Computed values

a-GaZnO (Ga:Zn = 1:1), O atom (bonded to 1 Ga and 2 Zn; 3.25 Å from the defect) at interstitial H (charge -1; as a hydroxyl; nearest metals Zn at 2.2 Å, Zn at 2.3 Å, Zn at 2.4 Å, Zn at 2.5 Å and Zn at 2.8 Å) by r2SCAN (remark: not checked against measurements; a learned potential made the glass; metals trap two of the electrons; includes a lasting rearrangement of the glass; without the cell's charged background, about 0.2 eV higher per unit of positive charge; with the core hole its sign may differ) → initial-state O 1s binding energy relative to the average for oxygen in the defect-free film -0.67 eV, defect-induced initial-state shift in the O 1s binding energy of the same atom -0.18 eV
gaseous Sc(SiH3)Cl2, name: dichloro(silyl)scandium by binary-encounter-Bethe (BEB) theory on G0W0 levels//ωB97X-D3(BJ) (remark: not checked against measurements) → peak electron-impact TICS 15.4 Å², energy of the electron-impact ionisation cross-section maximum 64 eV